According to r²SCAN, ScAlN2 in Pmmn (+3% uniaxial strain along [100], other dimensions held) has a ⟨dNN⟩ of 2.107 Å, a min. N–1NN distance of 2.062 Å and a maximum distance from N to its first-shell neighbors of 2.264 Å.

At the GGA-PBEsol level, CaHgBr2 (calcium mercury bromide) in R-3m, rhombohedral shows a C13 of 3.36 GPa, a C33 of 8.51 GPa, a C44 of 2.12 GPa, a Poisson's ratio (Voigt–Reuss–Hill average) of 0.262, an aggregate compressional wave velocity VP of 1.711 km/s and an aggregate shear-wave velocity VS of 0.972 km/s.